CF4 adsorbed on amorphous HfO2 with 6.7 F per nm², coverage 0.84 per nm², intact by r²SCAN+rVV10 (remark: one small patch, and a learned potential made the glass; the surface is metastable, as it has a lower form) -> total Bader charge summed over the adsorbate atoms, net of nuclear charge -0.02 e, adsorption-induced vacuum level shift -0.22 eV
diamond cubic Si (space group Fd-3m, no. 227), Pt–Sn defect pair (Pt_Si–Sn_Si), charge +1, spin 1/2, about Cs symmetry, nucleus: Si with 4 Si at 2.34 to 2.36 Å, 6.14 Å from the atom with the most spin, mean of 2 alike by HSE06 -> spin-up minus spin-down electron count in the atom's Voronoi cell 0.038 electrons, atomic s spin population ρs (PAW sphere) 0.002 electrons, Np↑ − Np↓ in the atom's PAW sphere 0.015 electrons, atomic d spin population ρd (PAW sphere) 0.002 electrons
amorphous In-Zn oxide (In:Zn = 1:2), O atom (bonded to 3 In and 1 Zn at 2.03 to 2.24 Å), defect-free, quenched sample 3 by LAK on r²SCAN geometries (remark: such values missed their lab check; a learned potential made the glass) -> ¹⁷O quadrupolar coupling constant C_Q -2.40 MHz
parallel bilayer of CdCl2 on HfSe2 with its upper layer shifted 1/6 of the cell's long diagonal from AbC CaB stacking, in-plane positions lettered from the bottom up, anions as capitals, layers strained to match, AbC AbC corresponds to 1/3 by r²SCAN+rVV10 (remark: not checked against measurements) -> E − E(AbC AbC) 41.53 meV per unit cell, interlayer distance between facing atomic planes 3.460 angstrom, change in electrostatic potential from the bottom vacuum to the top vacuum 65.1 mV
freestanding (11-20)-oriented α-Al2O3 (corundum structure, R-3c) film 6 cation layers thick, Miller indices refer to a 4.8 × 4.8 × 13.0 Å cell, 1 O per 36 Å² cell on each surface replaced by 2 Cl each by r²SCAN+rVV10 (remark: not checked against measurements) -> surface energy (mean of both faces, relative to the crystal and free HCl and H2O at 0 K) 1.79 J m-2, energy relative to the bulk α (corundum, R-3c) phase and free HCl and H2O at 0 K 330.6 meV per cation, formation energy of the Cl-substituted slab from the clean slab and HCl with loss of H2O, per O replaced by 2 Cl (negative if favourable) -1.653 eV, absolute vacuum-level difference between the two surfaces 0.00 eV, ionization energy shift with respect to the bare film (referenced to the bulk band edge, average of both faces) -0.49 eV
amorphous 1:4:1 indium-gallium-zinc oxide, O atom (bonded to 2 Ga and 1 Zn at 1.82 to 1.87 Å), defect-free, melt-quenched sample 5 by LAK on r²SCAN geometries (remark: such values missed their lab check; a learned potential made the glass) -> ¹⁷O quadrupolar coupling constant C_Q 5.15 MHz
C replacing O, plus added F, near the interface of an amorphous HfO2 layer on amorphous InGaZnO4, 0.9 angstroms inside the InGaZnO4 (amorphous) from interface 1 by r2SCAN (remark: one site in one model; includes a wider rearrangement of the stack; its depth differs with its charge; an unsure charge correction; not checked against measurements) -> F binding energy relative to interstitial F 5.0 Å into a-InGaZnO4, positive if bound, EF at the VBM of a-InGaZnO4 2.70 eV, binding energy of F relative to interstitial F at 5.0 Å into the amorphous InGaZnO4, positive for bound, EF at the a-InGaZnO4 midgap 2.70 eV
In-Zn-O in the amorphous phase (In:Zn at. ratio 1:3), O atom (bonded to 1 In and 3 Zn; 2.91 Å from the defect) (the higher in coupling of 2 such) at an O vacancy holding two H (charge 0; as two H on metals; the missing O was bonded to 4 Zn; nearest metals Zn at 1.7 Å, Zn at 2.0 Å, Zn at 2.5 Å, Zn at 3.1 Å and Zn at 3.4 Å) by HSE06 on r²SCAN geometries (remark: such values missed their lab check; a learned potential made the glass; includes a lasting rearrangement of the glass) -> ¹⁷O quadrupolar coupling constant C_Q 2.30 MHz
gaseous Mo(NtBu)2Cl, name: bis(tert-butylimido)chloromolybdenum by binary-encounter-Bethe (BEB) theory on G0W0 levels//ωB97X-D3(BJ) (remark: not checked against measurements) -> total ionization cross section at an incident electron energy of 70 eV 36.5 Å², total ionization cross section at an incident electron energy of 100 eV 35.4 Å², total ionization cross section at an incident electron energy of 200 eV 27.9 Å², total ionization cross section at an incident electron energy of 500 eV 16.3 Å², total ionization cross section at an incident electron energy of 1000 eV 9.83 Å²
O_i point defect near the interface of a-Al2O3 on a-InGaZnO4, host a-Al2O3, depth from interface 2: 5.0 Å, bonded neighbors: 1 O at q = +2, 3 Al at q = -2 by HISS (remark: one site in one model; not converged with the cell's size; its depth differs with its charge; the same calculation in HSE06 missed its lab check) -> Et − Ev (+2/0), a-InGaZnO4 1.33 eV
the gas-phase silylation WOCl4 + Si2Cl6 → WO(SiCl3)Cl3 + SiCl4 by ωB97M-V//ωB97X-D3(BJ) (remark: not checked against measurements) -> activation enthalpy ΔH‡ at 298 K for the singlet pathway from isolated reactants 194.0 kJ mol⁻¹
reaction Ir(EtCp)(cod)* → Ir(EtCp)* + cod* on Ir(111) precovered with 3.7 CO per nm², 1.61 nm² cell, cod: 1,5-cyclooctadiene by optB88-vdW//rev-vdW-DF2 (remark: the same calculation in rev-vdW-DF2 missed its lab check on clean surfaces' barriers; the barrier may be too high, as the path starts above the reactants' lowest state; a lower path, on which other bonds change too, may exist; DFT didn't follow the whole path) -> reaction barrier measured from the adsorbed reactant 1.93 eV, TS energy vs. gas-phase reactant 0.26 eV
the reaction CH3OH* → CH2OH* + H* on Mo(110) precovered with 5.3 Cl per nm², 1.12 nm² cell by harmonic transition-state theory on rev-vdW-DF2 (remark: this method missed its lab check on clean surfaces' barriers; the layer rearranges into a higher form than its reference, and a lower one may exist; the barrier may be too high, as the path starts above the reactants' lowest state) -> log10 of the reverse rate coefficient in s⁻¹ per surface site at 300 °C, for unit coverages of the reacting species 4.7
Ga-Zn-O in the amorphous phase (Ga:Zn at. ratio 5:1), O atom (bonded to 3 Ga and 1 Zn at 1.86 to 2.20 Å), defect-free, melt-quenched sample 3 by LAK on r²SCAN geometries (remark: such values missed their lab check; a learned potential made the glass) -> ¹⁷O quadrupolar coupling constant C_Q 3.19 MHz
Al2MgO4 spinel (space group Fd-3m, no. 227), Pd at the Al position (Pd_Al) by r2SCAN (remark: the spin is unsure) -> number of unpaired spins in charge state +1 0.0, number of unpaired spins in charge state 0 1, number of unpaired spins in charge state -1 2, number of unpaired spins in charge state -2 1, number of unpaired spins in charge state -3 0.0, on-site magnetic moment of Pd in the 0 charge state, integrated over the PAW sphere 0.59 Bohr magnetons
initially bare NbN(100) after substitution of 5.2 N/nm² by O, surface unit cell of 0.78 nm² by r²SCAN+rVV10 (remark: the slab may be too thin) -> mean atoms-in-molecules (AIM) charge by Bader partitioning for added O with Nb coordination number 1 -0.91 e, average O–Nb bond length of added O bonded to 1 Nb 1.698 angstrom